Relaxed structures from a DFT study of these cases:
- C on O's site with added F near the interface of amorphous SiO2 on amorphous InGaZnO4
- C on O's site near the interface of amorphous SiO2 on amorphous InGaZnO4

They can include metastable forms and reference structures, such as a clean host or a free molecule. Learned potentials proposed many of the starting structures, and made any amorphous part.

A periodic cell (CFGa20In20O149Si35Zn20, charge -1), relaxed in r2SCAN:
246
Lattice="11 0 0 0 11 0 0 0 26.3236" pbc="T T T"
O 4.732 10.323 0.034
O 6.861 4.561 0.064
Si 9.293 10.077 0.093
O 7.6 9.978 0.152
O 9.735 0.561 0.375
O 6.69 1.911 0.407
O 1.52 7.508 0.518
Zn 8.845 2.162 0.608
O 4.598 3.788 0.556
Zn 0.444 5.802 0.565
Ga 6.26 0.17 0.714
O 2.137 2.519 0.693
O 2.095 10.45 0.801
In 5.377 5.819 0.982
O 9.547 6.074 0.962
O 6.616 7.489 1.165
O 9.97 9.061 1.185
In 8.614 7.574 1.913
Ga 0.904 8.725 1.922
Zn 2.984 3.892 1.977
O 9.047 3.342 2.108
In 1.914 1.021 2.183
O 1.081 4.778 2.166
O 6.052 10.783 2.473
O 4.288 5.419 2.722
Zn 4.625 9.373 2.72
Ga 10.697 3.666 2.827
O 2.71 8.463 2.838
O 5.96 2.886 3.135
O 10.949 7.488 3.094
O 0.718 10.243 3.137
O 0.391 2.022 3.192
O 3.524 10.925 3.329
O 3.1 2.517 3.397
Zn 7.836 2.627 3.398
O 8.134 8.57 3.644
Ga 5.57 4.543 3.829
Zn 3.647 7.011 3.799
Zn 7.484 10.347 3.799
O 7.035 5.658 3.876
Zn 0.832 5.943 3.921
In 5.065 1.208 3.99
O 8.532 0.96 4.102
Ga 2.24 9.866 4.154
O 5.133 8.232 4.277
O 10.403 4.574 4.465
In 10.614 0.683 4.586
In 9.947 8.232 4.78
Zn 6.85 7.418 4.873
O 2.421 6.154 4.986
Ga 2.554 2.183 5.154
O 6.268 10.91 5.252
O 1.684 0.546 5.351
In 8.472 4.977 5.371
O 7.312 3.257 5.512
O 4.801 4.623 5.5
O 2.54 9.021 5.716
O 10.051 10.024 5.693
O 4.238 1.816 5.84
O 8.603 6.976 5.803
Zn 5.121 9.341 5.945
O 0.195 7.161 6.131
In 7.949 1.3 6.24
O 10.09 1.952 6.22
O 1.873 3.579 6.157
Ga 3.159 4.96 6.326
Zn 10.919 3.726 6.361
Ga 1.911 7.54 6.612
Ga 5.718 3.618 6.791
O 6.268 7.976 6.94
O 9.516 4.856 7.298
In 2.061 10.503 7.264
O 6.193 1.918 7.476
O 2.99 6.355 7.502
Ga 10.024 6.703 7.522
O 4.283 10.139 7.484
Ga 4.59 0.975 7.61
Zn 9.974 9.988 7.632
O 6.648 4.953 7.786
O 7.965 10.766 7.755
O 4.017 3.885 7.902
Ga 7.493 8.945 7.905
O 2.817 1.266 8.116
O 9.217 8.271 8.128
O 0.339 0.058 8.335
Zn 10.43 1.731 8.266
O 1.706 8.658 8.289
O 8.583 2.29 8.408
Zn 5.832 6.672 8.503
Ga 2.472 2.978 8.55
O 0.638 3.299 8.664
Ga 7.971 4.02 8.757
O 0.388 6.239 8.781
Ga 7.062 1.221 9.153
O 5.21 0.646 9.483
In 2.37 6.903 9.492
Ga 10.852 4.716 9.629
O 4.422 7.587 9.557
O 6.861 8.964 9.627
In 4.811 9.592 9.686
O 6.674 3.135 9.914
Zn 4.929 3.999 9.877
O 9.014 4.904 10.015
Zn 1.058 9.612 10.033
O 3.247 2.937 10.285
O 6.464 6.153 10.539
O 3.653 5.464 10.646
O 7.775 0.507 10.711
O 3.017 10.157 10.808
O 10.493 10.399 10.803
In 8.545 9.524 10.861
O 9.369 7.604 11.016
Ga 8.198 6.215 11.134
In 3.469 1.121 11.213
O 0.69 4.852 11.241
O 1.533 7.976 11.163
O 9.693 2.44 11.397
Ga 4.899 6.679 11.398
Zn 2.435 4.167 11.57
In 7.598 2.33 11.742
Ga 10.694 0.938 11.794
O 1.401 1.633 11.984
O 5.481 1.886 12.117
O 4.809 8.401 12.174
In 0.178 6.871 12.358
Zn 10.307 3.899 12.5
F 6.967 4.178 12.468
In 2.753 8.905 12.803
O 7.585 9.362 12.765
O 8.373 6.113 13.02
O 4.646 5.708 13.201
O 9.973 0.08 13.37
O 3.552 0.892 13.393
C 9.734 5.558 13.37
O 2.559 4.127 13.514
O 2.238 6.841 13.466
Si 5.111 1.324 13.607
Ga 5.794 9.105 13.634
Zn 7.979 0.078 13.675
Zn 8.53 7.939 13.708
O 10.371 8.436 13.676
O 1.387 10.126 13.802
O 8.175 2.028 13.924
Si 3.154 5.605 13.947
O 6.009 10.986 13.87
In 1.836 2.046 14.029
O 10.811 2.724 14.108
Si 10.839 9.899 14.133
In 5.906 4.291 14.222
O 4.073 9.134 14.61
O 5.284 2.462 14.714
O 6.766 7.953 14.758
Si 9.404 2.533 14.901
Si 9.659 5.4 15.197
O 8.944 3.964 15.543
O 3.458 5.612 15.546
O 10.323 10.033 15.69
O 6.35 5.435 15.75
O 8.714 6.619 15.787
Si 7.09 6.827 15.889
O 2.114 2.007 16.01
O 0.072 5.467 16.019
O 9.644 1.529 16.155
Si 4.015 9.644 16.156
O 5.299 10.594 16.384
O 7.851 10.715 16.537
Si 9.454 0.003 16.636
O 2.7 10.474 16.592
O 4.44 3.707 17.059
Si 3.596 5.074 17.065
Si 2.447 0.985 17.174
O 4.204 8.416 17.184
Si 6.477 0.141 17.306
O 6.673 7.414 17.334
O 6.304 1.746 17.468
Si 0.572 5.429 17.548
O 2.088 4.861 17.642
Si 4.952 2.496 17.982
Si 5.209 7.469 18.016
O 3.758 1.412 18.057
O 4.413 6.064 18.066
O 0.577 6.944 18.161
O 9.904 10.771 18.163
O 1.243 0.956 18.258
O 10.559 4.536 18.458
O 6.411 10.484 18.791
Si 10.875 0.719 19.043
O 10.022 2.074 19.287
O 5.322 3.086 19.453
O 5.594 8.056 19.491
Si 1.107 7.369 19.618
O 2.554 8.107 19.564
Si 10.3 3.587 19.739
Si 5.78 9.605 19.979
O 0.093 8.391 20.37
O 4.254 9.986 20.401
O 0.198 0.031 20.461
O 3.081 4.016 20.45
O 1.284 6.037 20.511
O 0.61 3.529 20.677
Si 4.66 3.847 20.693
O 9.072 4.132 20.674
O 5.23 5.354 20.888
Si 3.249 8.806 20.86
Si 1.724 4.6 21.075
Si 0.512 9.685 21.273
O 6.655 9.801 21.313
O 2.069 9.527 21.693
O 3.941 7.633 21.759
O 4.908 3.003 22.051
Si 4.948 6.409 22.08
Si 8.772 3.965 22.255
O 6.4 6.986 22.441
O 7.498 3.01 22.497
O 1.863 4.777 22.672
O 10.73 9.757 22.662
Si 6.686 10.372 22.841
O 8.816 8.021 22.857
O 6.018 0.843 22.955
Si 6.07 2.445 23.019
O 10.11 3.432 22.987
O 8.456 5.397 23.003
Si 7.774 6.864 23.236
O 8.268 10.594 23.164
O 4.327 5.56 23.34
Si 9.369 9.447 23.422
Si 2.869 5.068 23.89
O 6.008 9.358 23.873
O 5.774 2.956 24.53
Si 10.523 3.435 24.559
O 2.923 3.685 24.744
O 2.325 6.344 24.746
O 0.693 2.346 24.795
O 7.513 6.894 24.845
O 9.685 9.387 24.996
O 2.952 0.921 25.091
O 2.815 9.086 25.069
O 10.867 4.921 25.161
O 9.087 3.165 25.306
Si 2.205 2.365 25.405
In 8.671 5.256 25.655
Si 2.726 7.582 25.718
In 6.141 8.45 25.666
Si 3.132 10.484 25.88
Si 5.92 3.241 26.116
O 4.273 7.281 26.207

A periodic cell (CFGa20In20O149Si35Zn20, net moment 1 μB), relaxed in r2SCAN:
246
Lattice="11 0 0 0 11 0 0 0 26.3236" pbc="T T T"
Si 9.293 10.082 0.115
O 4.729 10.314 0.096
O 7.602 9.987 0.21
O 9.752 0.569 0.331
O 6.713 1.911 0.355
O 4.632 3.774 0.541
O 1.56 7.519 0.527
Zn 8.841 2.158 0.591
Zn 0.471 5.83 0.569
Ga 6.265 0.192 0.725
O 2.164 2.535 0.731
O 2.08 10.456 0.828
In 5.406 5.809 0.912
O 9.57 6.073 0.981
O 6.656 7.468 1.155
O 9.997 9.099 1.22
In 8.644 7.588 1.918
Ga 0.949 8.782 1.918
Zn 3.013 3.917 1.986
O 9.066 3.302 2.114
In 1.937 1.052 2.214
O 1.099 4.788 2.168
O 6.072 10.848 2.494
O 4.315 5.455 2.667
Zn 4.632 9.439 2.687
Ga 10.709 3.672 2.809
O 2.733 8.525 2.838
O 6.022 2.926 3.11
O 10.982 7.533 3.083
O 0.755 10.29 3.187
O 0.454 2.069 3.274
O 3.548 10.987 3.346
O 3.154 2.564 3.436
Zn 7.89 2.612 3.455
Zn 3.691 7.053 3.732
O 8.165 8.6 3.654
Ga 5.608 4.59 3.76
Zn 7.497 10.379 3.802
O 7.066 5.721 3.854
Zn 0.838 5.966 3.879
In 5.087 1.285 3.992
O 8.598 0.941 4.16
O 5.163 8.284 4.235
Ga 2.285 9.92 4.192
O 10.366 4.623 4.419
In 10.679 0.676 4.63
Zn 6.869 7.482 4.846
In 9.978 8.249 4.773
O 2.442 6.212 4.931
Ga 2.582 2.23 5.188
O 6.283 10.979 5.254
O 1.761 0.581 5.448
O 4.836 4.689 5.42
In 8.429 5.026 5.357
O 7.362 3.235 5.495
O 2.66 9.078 5.729
O 10.159 10.001 5.747
O 4.302 1.942 5.882
O 8.623 7.024 5.851
Zn 5.124 9.419 5.89
O 1.862 3.655 6.135
O 0.229 7.092 6.077
O 10.167 1.962 6.239
Zn 10.912 3.756 6.195
Ga 3.187 5.015 6.246
In 7.986 1.282 6.289
Ga 1.952 7.571 6.493
Ga 5.68 3.607 6.724
O 6.24 8.033 6.91
O 9.539 4.838 7.249
O 3.202 6.501 7.395
In 2.149 10.534 7.402
O 6.243 1.962 7.521
Ga 10.046 6.711 7.48
O 4.34 10.227 7.464
Ga 4.638 1.049 7.645
O 6.651 4.994 7.625
Zn 9.966 9.986 7.663
O 4.018 4.047 7.786
O 7.992 10.7 7.791
Zn 5.326 6.576 8
Ga 7.506 8.862 7.962
O 1.557 8.609 8.128
O 2.877 1.426 8.205
Zn 10.55 1.804 8.235
O 9.246 8.224 8.25
O 0.347 0.067 8.396
O 8.659 2.269 8.37
Ga 8.034 4.051 8.523
Ga 2.588 3.191 8.568
O 0.736 3.332 8.848
O 0.413 6.247 8.769
Ga 7.097 1.328 9.237
In 2.322 7.089 9.421
O 5.261 0.682 9.531
O 4.464 7.587 9.492
Ga 10.847 4.761 9.646
In 4.838 9.607 9.621
O 6.902 8.953 9.714
O 8.988 5.01 9.835
O 6.871 3.198 9.856
Zn 0.906 9.698 9.947
O 2.812 10.248 9.958
O 3.34 3.109 10.351
Zn 5.214 3.993 10.508
O 3.27 5.728 10.73
In 3.152 1.075 10.782
O 6.191 5.819 10.774
O 7.739 0.678 10.88
O 10.378 10.408 10.89
In 8.428 9.649 10.952
Ga 7.978 5.98 11.05
O 1.454 8.172 11.189
O 0.508 5.042 11.357
Ga 4.699 6.738 11.371
O 9.845 2.548 11.464
Zn 2.345 4.269 11.593
O 8.985 7.381 11.618
In 7.8 2.623 11.771
Ga 10.683 0.948 11.909
O 1.435 1.62 12.097
O 4.703 8.451 12.1
O 5.028 1.826 12.249
C 5.652 3.003 12.386
In 0.171 6.979 12.363
F 8.035 4.734 12.483
O 3.617 10.882 12.531
Zn 10.554 3.927 12.655
In 2.678 8.97 12.911
O 7.534 9.465 12.852
O 4.438 5.81 13.209
O 9.888 0.087 13.428
Si 4.559 0.771 13.484
O 2.337 4.238 13.559
O 2.039 6.949 13.55
Zn 8.501 7.889 13.552
Ga 5.731 9.031 13.577
Zn 7.832 0.201 13.701
O 10.215 5.585 13.692
O 10.346 8.422 13.705
O 1.301 10.183 13.914
O 5.859 10.942 13.931
O 8.13 2.093 13.993
Si 2.988 5.707 13.974
O 10.775 2.686 14.138
In 1.826 2.105 14.211
In 5.535 4.101 14.214
Si 10.757 9.912 14.2
O 6.68 7.588 14.346
O 3.864 1.711 14.551
O 4.056 9.051 14.667
Si 9.382 2.535 14.969
Si 9.753 5.447 15.233
O 9.039 4.025 15.512
O 6.371 5.203 15.618
O 3.349 5.692 15.564
O 8.647 6.612 15.56
Si 6.996 6.656 15.656
O 10.226 10.008 15.741
O 9.575 1.538 16.219
O 1.61 1.89 16.215
O 0.063 5.596 16.154
Si 3.941 9.562 16.216
O 5.271 10.419 16.487
O 7.785 10.733 16.511
O 2.648 10.448 16.576
Si 9.384 0.002 16.685
O 4.332 3.666 16.848
Si 3.553 5.082 17.046
O 6.531 7.412 17
O 4.032 8.313 17.23
Si 6.423 0.132 17.31
Si 2.283 0.897 17.255
O 6.16 1.738 17.306
O 2.087 4.886 17.712
Si 0.566 5.455 17.669
Si 4.833 2.5 17.871
Si 5.194 7.433 17.921
O 3.636 1.439 18.002
O 4.497 5.973 18.023
O 9.805 10.747 18.212
O 0.54 6.954 18.291
O 1.254 0.663 18.486
O 10.561 4.505 18.509
O 6.456 10.592 18.837
Si 10.799 0.622 19.149
O 10.032 2.04 19.289
O 5.239 3.167 19.292
O 5.729 8.064 19.326
O 2.556 8.052 19.633
Si 1.105 7.342 19.742
Si 10.313 3.539 19.779
Si 5.838 9.584 19.936
O 4.299 9.937 20.32
O 3.08 3.987 20.488
O 0.115 8.356 20.516
Si 4.671 3.858 20.629
O 1.272 5.982 20.586
O 10.981 10.974 20.61
O 0.629 3.459 20.702
O 9.092 4.098 20.705
O 5.215 5.375 20.838
Si 3.274 8.821 20.87
Si 1.722 4.54 21.13
O 6.678 9.719 21.297
Si 0.52 9.674 21.386
O 2.117 9.618 21.669
O 3.999 7.667 21.769
O 5.02 2.973 21.932
Si 4.963 6.4 22.067
Si 8.816 3.942 22.293
O 6.427 6.939 22.434
O 7.567 2.965 22.541
O 1.853 4.71 22.723
O 8.847 7.992 22.84
O 10.839 9.673 22.83
Si 6.743 10.338 22.809
O 6.065 0.807 22.891
Si 6.112 2.409 22.977
O 10.169 3.434 23.007
O 8.484 5.374 23.029
O 8.334 10.561 23.103
Si 7.799 6.844 23.236
O 4.325 5.532 23.303
Si 9.397 9.4 23.452
Si 2.882 5.06 23.906
O 6.073 9.357 23.878
O 5.744 2.913 24.477
Si 10.569 3.446 24.583
O 2.353 6.362 24.731
O 0.73 2.352 24.829
O 2.955 3.699 24.789
O 7.54 6.898 24.842
O 9.608 9.318 25.041
O 2.983 0.931 25.138
O 2.826 9.105 25.082
O 10.91 4.936 25.176
O 9.127 3.183 25.316
Si 2.237 2.377 25.442
In 8.707 5.27 25.656
Si 2.753 7.593 25.713
In 6.192 8.457 25.673
Si 3.137 10.488 25.915
Si 5.931 3.229 26.057
O 4.308 7.294 26.18
O 6.87 4.557 26.293

A periodic cell (CFGa20In20O149Si35Zn20, charge +1), relaxed in r2SCAN:
246
Lattice="11 0 0 0 11 0 0 0 26.3236" pbc="T T T"
Si 9.289 10.067 0.131
O 4.715 10.282 0.124
O 7.598 9.964 0.217
O 9.748 0.544 0.418
O 6.702 1.888 0.359
O 4.628 3.747 0.545
O 1.543 7.481 0.52
Zn 8.828 2.143 0.58
Zn 0.448 5.794 0.589
Ga 6.259 0.167 0.733
O 2.146 2.506 0.731
O 2.056 10.418 0.815
In 5.401 5.786 0.916
O 9.542 6.026 1.001
O 6.631 7.461 1.175
O 9.984 9.049 1.215
In 8.62 7.562 1.916
Ga 0.923 8.742 1.893
Zn 3.013 3.88 1.967
In 1.898 1.01 2.198
O 9.071 3.229 2.155
O 1.084 4.744 2.192
O 6.062 10.826 2.507
O 4.318 5.412 2.677
Zn 4.619 9.404 2.664
Ga 10.707 3.624 2.844
O 2.721 8.473 2.822
O 10.984 7.482 3.081
O 6.036 2.875 3.166
O 0.737 10.261 3.157
O 3.516 10.948 3.324
O 0.481 2.044 3.354
O 3.174 2.542 3.43
Zn 7.885 2.497 3.449
Zn 3.693 7.014 3.724
O 8.168 8.562 3.686
Ga 5.59 4.543 3.782
Zn 7.428 10.315 3.848
O 7.051 5.671 3.887
Zn 0.838 5.919 3.89
In 5.041 1.242 3.995
Ga 2.262 9.853 4.146
O 8.572 0.856 4.228
O 5.154 8.259 4.231
O 10.361 4.556 4.471
In 10.654 0.627 4.661
In 9.985 8.181 4.772
O 2.447 6.176 4.94
Zn 6.85 7.436 4.857
Ga 2.55 2.223 5.151
In 8.424 4.961 5.346
O 6.203 10.945 5.285
O 1.753 0.573 5.425
O 4.822 4.647 5.447
O 7.309 3.195 5.613
O 2.682 9.041 5.702
O 10.489 9.866 5.755
O 4.256 1.901 5.912
O 8.628 6.966 5.871
Zn 5.058 9.365 5.919
O 0.238 7.013 6.089
O 1.832 3.606 6.162
In 7.911 1.24 6.343
O 10.096 1.883 6.314
Zn 10.875 3.668 6.264
Ga 3.167 4.972 6.26
Ga 1.955 7.535 6.481
Ga 5.642 3.564 6.765
O 6.213 7.97 6.9
O 9.467 4.779 7.294
In 2.054 10.504 7.279
O 3.202 6.465 7.405
Ga 10.035 6.646 7.475
O 4.284 10.177 7.538
Ga 4.557 0.998 7.635
O 6.163 1.909 7.639
Zn 9.995 9.875 7.616
O 8.106 10.541 7.575
O 3.953 3.969 7.793
O 6.565 4.931 7.752
Ga 7.513 8.797 7.911
Zn 5.308 6.565 8.037
O 1.591 8.597 8.13
O 2.81 1.303 8.284
Zn 10.431 1.705 8.312
O 9.237 8.132 8.289
O 0.327 0.003 8.419
O 8.541 2.232 8.504
Ga 2.498 3.103 8.519
Ga 8.016 4.05 8.552
O 0.418 6.165 8.744
O 0.65 3.265 8.791
Ga 6.896 1.448 9.409
In 2.319 7.01 9.402
O 4.428 7.601 9.499
O 5.146 0.682 9.652
Ga 10.846 4.7 9.658
O 6.904 9.052 9.65
In 4.814 9.595 9.686
O 8.986 4.908 9.931
Zn 0.9 9.633 9.893
O 6.791 3.249 10.072
O 3.228 3.073 10.307
O 2.796 10.103 10.388
Zn 5.073 4.194 10.493
O 3.426 5.648 10.669
O 6.235 5.971 10.717
In 3.148 1.071 10.759
In 8.445 9.661 10.891
O 10.401 10.397 10.898
O 7.711 0.738 10.967
Ga 7.994 6.003 11.065
O 1.413 8.067 11.104
O 0.569 5.066 11.33
O 10.075 2.56 11.386
Ga 4.733 6.813 11.385
Zn 2.38 4.285 11.562
O 9.007 7.393 11.617
In 8.075 2.704 11.685
Ga 10.79 0.917 11.915
O 4.743 8.571 12.042
O 1.507 1.624 12.157
O 5.299 2.071 12.314
C 5.27 3.331 12.397
In 0.164 7.003 12.375
F 7.884 4.7 12.48
O 3.772 0.127 12.597
Zn 10.758 3.934 12.674
In 2.708 9.141 12.67
O 7.516 9.488 12.773
O 4.432 5.977 13.192
O 9.912 0.127 13.412
Zn 7.9 0.259 13.518
O 2.365 4.324 13.523
O 2.029 7.063 13.539
Zn 8.492 7.946 13.533
Si 4.737 0.929 13.568
Ga 5.744 9.111 13.576
O 10.198 5.583 13.65
O 10.337 8.459 13.695
O 8.168 2.195 13.817
O 1.318 10.215 13.795
Si 2.978 5.829 13.933
O 5.995 0.05 13.989
O 10.818 2.706 14.139
In 1.901 2.13 14.208
Si 10.787 9.938 14.173
In 5.35 4.213 14.402
O 6.688 7.663 14.355
O 4.031 1.946 14.56
O 4.075 9.172 14.584
Si 9.38 2.581 14.897
Si 9.748 5.475 15.204
O 9.028 4.053 15.469
O 3.423 5.677 15.51
O 8.671 6.665 15.531
O 6.426 5.268 15.655
Si 7.024 6.732 15.663
O 10.29 10.063 15.718
O 9.491 1.551 16.122
O 0.061 5.611 16.124
O 1.67 1.94 16.187
Si 3.954 9.607 16.159
O 5.281 10.45 16.484
O 2.668 10.504 16.526
O 7.803 10.694 16.546
Si 9.391 0.023 16.652
O 4.389 3.716 16.826
Si 3.569 5.119 17.034
O 6.551 7.483 17.005
O 4.026 8.325 17.132
Si 2.321 0.939 17.242
Si 6.443 0.146 17.314
O 6.199 1.762 17.277
Si 0.569 5.478 17.644
O 2.094 4.903 17.653
Si 4.884 2.533 17.857
Si 5.187 7.49 17.892
O 3.677 1.484 17.973
O 4.497 6.024 18.001
O 9.854 10.797 18.168
O 0.571 6.974 18.265
O 1.286 0.732 18.463
O 10.572 4.532 18.493
O 6.433 10.648 18.854
Si 10.83 0.662 19.128
O 10.045 2.07 19.269
O 5.276 3.204 19.275
O 5.687 8.123 19.301
O 2.572 8.083 19.622
Si 1.125 7.36 19.725
Si 10.32 3.567 19.769
Si 5.819 9.627 19.946
O 3.094 3.993 20.448
O 4.286 9.976 20.35
O 0.121 8.366 20.494
Si 4.686 3.877 20.617
O 1.303 5.997 20.562
O 0.014 10.989 20.575
O 0.639 3.48 20.683
O 9.102 4.121 20.703
O 5.215 5.395 20.834
Si 3.275 8.837 20.882
Si 1.744 4.551 21.106
O 6.671 9.721 21.302
Si 0.517 9.684 21.368
O 2.107 9.613 21.682
O 4.003 7.677 21.772
O 5.025 2.987 21.918
Si 4.964 6.409 22.074
Si 8.819 3.949 22.29
O 6.429 6.944 22.445
O 7.568 2.973 22.53
O 1.876 4.7 22.701
O 10.815 9.7 22.8
Si 6.726 10.343 22.816
O 6.053 0.814 22.88
O 8.846 7.998 22.862
Si 6.112 2.414 22.965
O 10.17 3.432 23.005
O 8.488 5.375 23.044
O 8.313 10.567 23.12
Si 7.8 6.847 23.247
O 4.333 5.529 23.306
Si 9.391 9.417 23.454
Si 2.89 5.039 23.898
O 6.05 9.368 23.89
O 5.748 2.91 24.471
Si 10.565 3.425 24.581
O 2.349 6.33 24.729
O 0.723 2.327 24.828
O 2.95 3.673 24.782
O 7.535 6.894 24.856
O 9.63 9.352 25.04
O 2.982 0.905 25.145
O 2.826 9.072 25.082
O 10.901 4.911 25.19
O 9.12 3.157 25.312
Si 2.231 2.351 25.436
In 8.701 5.252 25.644
Si 2.743 7.56 25.711
In 6.173 8.44 25.672
Si 3.127 10.456 25.914
Si 5.927 3.209 26.054
O 4.297 7.264 26.189
O 6.868 4.534 26.306

A periodic cell (CFGa20In20O149Si35Zn20, charge +5), relaxed in r2SCAN:
246
Lattice="11 0 0 0 11 0 0 0 26.3236" pbc="T T T"
O 4.777 10.184 0.079
Si 9.53 10.168 0.239
O 6.779 1.771 0.387
O 1.632 7.361 0.441
O 7.877 10.002 0.497
Zn 8.828 2.11 0.61
O 4.662 3.556 0.608
O 10.088 0.61 0.736
Zn 0.353 5.792 0.679
O 2.039 10.244 0.712
Ga 6.313 0.047 0.778
O 2.119 2.382 0.805
In 5.305 5.646 0.832
O 9.415 6.108 0.946
O 6.231 7.641 1.174
O 10.207 9.005 1.152
In 8.377 7.791 1.316
In 1.045 0.779 1.689
Ga 1.144 8.642 1.766
Zn 2.856 3.71 2.114
O 9.037 3.127 2.221
O 0.961 4.587 2.166
Zn 5.106 8.838 2.428
O 6.049 10.58 2.542
O 4.286 5.335 2.629
O 3.107 8.595 2.682
Ga 10.677 3.453 2.923
O 0.388 7.335 2.918
O 0.83 10.087 3.118
O 5.86 2.599 3.172
O 8.21 8.381 3.311
O 0.543 1.883 3.371
Zn 7.763 2.344 3.399
O 3.292 0.515 3.578
Zn 3.728 6.974 3.635
Ga 5.42 4.291 3.737
O 6.999 5.269 3.733
Zn 0.825 5.703 3.849
Zn 7.631 10.129 3.796
Ga 2.491 9.886 3.972
O 8.61 0.751 4.127
In 5.259 0.874 4.132
O 2.98 3.392 4.099
O 5.299 8.007 4.311
In 10.08 8.057 4.289
Zn 6.994 7.135 4.352
O 10.417 4.308 4.574
In 10.67 0.499 4.728
O 2.468 6.1 4.798
Ga 2.65 1.794 4.943
In 8.354 4.6 5.203
O 6.421 10.609 5.341
O 8.664 6.73 5.41
O 7.258 2.835 5.528
O 4.941 4.596 5.54
O 2.8 8.959 5.545
O 10.021 9.676 5.48
O 1.612 0.442 5.632
Ga 3.073 4.582 5.71
O 0.286 6.984 5.85
O 4.325 1.67 5.952
Zn 5.215 9.133 6.028
Ga 2.094 7.355 6.264
In 7.945 0.93 6.351
Zn 10.88 3.374 6.445
O 10.016 1.606 6.465
O 1.857 3.44 6.569
Ga 5.707 3.255 6.723
Ga 9.854 6.44 6.821
O 9.46 4.654 7.133
Zn 5.4 6.142 7.148
O 6.289 7.851 7.141
O 3.39 6.105 7.167
In 2.172 10.226 7.312
Zn 10.073 9.581 7.358
O 6.723 4.728 7.514
O 4.38 10.046 7.646
O 6.294 1.602 7.675
O 8.28 10.329 7.744
Ga 4.537 0.921 7.79
O 1.755 8.225 7.931
O 4.254 3.407 8.007
O 9.308 7.705 8.142
Ga 7.538 8.697 8.139
Ga 2.377 2.905 8.338
O 0.331 10.576 8.346
O 2.724 1.053 8.407
Zn 10.306 1.313 8.539
Ga 8.111 4.151 8.616
O 8.586 2.337 8.742
O 0.52 2.89 8.938
O 0.616 5.786 8.873
In 2.579 6.643 9.061
Ga 6.881 1.676 9.473
Ga 10.232 6.824 9.537
O 5.04 0.69 9.767
Zn 4.779 3.965 9.829
O 9.174 5.231 9.811
In 4.956 9.605 9.84
O 4.174 7.758 9.859
O 7.084 9.035 9.918
Ga 10.797 4.212 9.974
O 6.668 3.514 10.054
Zn 0.628 9.772 10.113
O 3.006 3.055 10.223
O 3.606 5.49 10.625
O 10.245 0.109 10.676
In 2.946 1.058 10.723
O 10.791 8.051 10.753
O 6.405 6.323 10.938
O 2.397 10.017 10.881
O 7.495 1.014 11.083
In 8.408 10.185 11.115
O 0.583 5.152 11.447
C 7.395 6.676 11.439
O 9.854 3.002 11.478
Ga 4.426 6.947 11.545
Zn 2.364 4.246 11.587
In 7.754 2.945 11.927
O 8.373 7.096 11.887
Ga 10.691 1.366 11.996
O 1.446 1.899 12.19
O 4.832 8.735 12.176
In 0.324 7.084 12.546
O 3.874 0.582 12.556
O 5.754 2.643 12.623
Zn 10.691 4.189 12.883
F 7.347 4.768 12.882
In 2.916 9.622 12.938
O 7.694 9.666 13.024
O 4.504 5.877 13.175
O 2.307 7.211 13.218
O 9.927 0.291 13.346
Si 4.964 1.422 13.402
O 2.286 4.5 13.545
O 10.422 8.662 13.606
Ga 5.81 9.343 13.701
O 10.138 5.84 13.755
O 5.97 0.275 13.953
Zn 7.917 0.424 14.022
Si 3.039 5.903 13.957
O 1.356 10.489 13.95
O 8.24 2.33 14.051
In 5.559 4.162 14.106
Zn 8.586 8.254 14.072
In 1.992 2.333 14.245
O 10.854 2.848 14.201
Si 10.814 10.161 14.161
O 6.629 7.822 14.427
O 4.176 2.407 14.452
O 4.098 9.357 14.68
Si 9.471 2.746 15.064
Si 9.725 5.676 15.333
O 6.34 5.301 15.512
O 3.333 5.92 15.538
O 9.108 4.223 15.616
O 8.571 6.819 15.581
Si 6.884 6.774 15.665
O 10.169 10.167 15.657
O 1.802 2.162 16.204
O 0.031 5.923 16.211
O 9.692 1.702 16.259
Si 3.982 9.81 16.269
O 5.354 10.606 16.487
O 7.839 10.955 16.493
O 2.707 10.72 16.6
Si 9.446 0.17 16.718
O 4.377 3.873 16.87
Si 3.515 5.237 17.038
O 6.451 7.458 17.034
O 4.026 8.526 17.224
Si 2.369 1.164 17.315
O 6.222 1.931 17.314
Si 6.475 0.328 17.355
O 2.034 4.947 17.61
Si 0.559 5.61 17.715
Si 4.92 2.729 17.905
Si 5.122 7.589 17.961
O 3.726 1.66 18.071
O 4.361 6.168 18.053
O 9.909 10.871 18.209
O 0.667 7.056 18.409
O 1.258 0.994 18.462
O 10.516 4.649 18.494
O 6.513 10.735 18.855
Si 10.837 0.81 19.179
O 9.963 2.172 19.336
O 5.394 3.397 19.298
O 5.728 8.205 19.327
Si 10.309 3.68 19.784
O 2.689 8.107 19.773
Si 1.219 7.426 19.872
Si 5.899 9.706 19.955
O 3.179 4.178 20.372
O 4.385 10.071 20.407
O 0.102 0.114 20.598
O 0.699 3.538 20.579
Si 4.76 4.049 20.627
O 0.223 8.482 20.57
O 9.175 4.299 20.796
O 1.327 6.077 20.753
O 5.315 5.557 20.907
Si 3.38 8.944 20.984
Si 1.799 4.574 21.086
O 6.788 9.727 21.295
Si 0.622 9.82 21.399
O 2.209 9.761 21.737
O 5.041 3.142 21.938
O 4.118 7.826 21.935
Si 5.016 6.5 22.183
Si 8.876 4.076 22.367
O 7.578 3.169 22.604
O 6.136 0.922 22.672
O 1.956 4.454 22.683
O 6.45 7.01 22.734
Si 6.832 10.471 22.746
O 10.91 9.82 22.827
Si 6.138 2.501 22.927
O 10.212 3.482 23.054
O 8.903 8.132 23.086
O 8.409 10.724 23.057
O 4.33 5.548 23.338
O 8.578 5.481 23.261
Si 7.874 6.968 23.452
Si 9.483 9.61 23.478
Si 2.885 4.992 23.861
O 6.172 9.618 23.94
O 5.754 2.791 24.493
O 2.197 6.332 24.5
Si 10.617 3.358 24.619
O 0.787 2.268 24.864
O 2.963 3.724 24.906
O 2.942 9.005 25.01
O 7.572 7.027 25.079
O 9.784 9.755 25.054
O 3.042 0.884 25.208
O 9.164 3.008 25.321
O 10.898 4.816 25.309
In 5.833 8.358 25.426
Si 2.294 2.346 25.486
Si 2.701 7.457 25.528
In 8.712 5.128 25.618
O 4.248 7.015 25.929
Si 3.185 10.393 25.87
Si 5.947 3.081 26.066
O 6.853 4.463 26.283
